(CH3)3CNH2 adsorbate on Ir(111) with a preadsorbed Me-amd density of 2.5 nm⁻², 1.61 nm² cell, Me-amd: N,N'-dimethylacetamidinate by rev-vdW-DF2 → Bader net charge Q_ads 0.15 e, work-function difference between the surface with and without the adsorbate -0.22 eV, wavenumber of the stiffest harmonic adsorbate mode 3317 cm⁻¹
CH3C(N)NC on Al/Ru-terminated RuAl(110) by rev-vdW-DF2 → Bader net charge Q_ads -1.51 e, ΔWF on adsorption, 1.01 nm² per adsorbate -0.21 eV, wavenumber of the stiffest harmonic adsorbate mode 3058 cm⁻¹
CH3CHCH3 adsorbed on Al-terminated Ni2Al3(10-11) by rev-vdW-DF2 → Bader net charge Q_ads -0.76 e, ΔWF on adsorption, 1.21 nm² per adsorbate -0.05 eV, wavenumber of the stiffest harmonic adsorbate mode 2951 cm⁻¹
Ru(chd)(CO)3 adsorbed on Ru(10-15) precovered with 5.9 NH per nm², 1.69 nm² cell, chd: 1,3-cyclohexadiene by rev-vdW-DF2 (remark: the layer rearranges into a higher form than its reference, and a lower one may exist; an adsorbed state may be short-lived; the search may have missed a lower arrangement of the layer) → Bader net charge Q_ads -1.27 e, work-function difference between the surface with and without the adsorbate 0.11 eV, wavenumber of the stiffest harmonic adsorbate mode 3091 cm⁻¹
CH3CH(CH3)NC(CH2)NCH(CH3)CH3 on Co/Si-terminated CoSi2(110) by rev-vdW-DF2 → Bader net charge Q_ads -1.42 e, ΔWF on adsorption, 1.62 nm² per adsorbate -1.00 eV, wavenumber of the stiffest harmonic adsorbate mode 3095 cm⁻¹
atomic Br adsorbed on Mo(321) precovered with 6.3 Br per nm², 1.11 nm² cell by rev-vdW-DF2 → Bader net charge Q_ads -0.47 e, work-function difference between the surface with and without the adsorbate 0.11 eV, wavenumber of the stiffest harmonic adsorbate mode 168 cm⁻¹
Zr(C2H5)Cl3 adsorbate on D0₂₃-type ZrAl3(110), Al termination by rev-vdW-DF2 → Bader net charge Q_ads -1.52 e, ΔWF on adsorption, 1.47 nm² per adsorbate -0.04 eV, wavenumber of the stiffest harmonic adsorbate mode 3002 cm⁻¹
SiH4 adsorbed on Si-terminated MnP-type RhSi(011) (axes b < a < c) precovered with 4.4 CH2CHCH2 per nm², 1.58 nm² cell by rev-vdW-DF2 → Bader net charge Q_ads 0.00 e, work-function difference between the surface with and without the adsorbate 0.02 eV, wavenumber of the stiffest harmonic adsorbate mode 2188 cm⁻¹